First-principles data

Q: What does RPBE//r²SCAN+rVV10 give for a neutral S atom on C's site in 4H-SiC(112̄0):H surface (1.07 nm² surface cell) (remark: r2SCAN+rVV10 missed its lab check)?
A: The segregation energy from the fifth atomic layer to the second atomic layer (negative if favourable) is -0.93 eV and the segregation energy from the fifth atomic layer to the third atomic layer (negative if favourable) is -0.01 eV.